Simulation summary

Al2PtTi [Fm-3m, No. 225] by WC => magnetic moment per atom 0.53 Bohr magnetons per atom
LaFe2Ga2 [I4/mmm] by DFT (r2SCAN) => magnetic moment per atom 0.98 Bohr magnetons per atom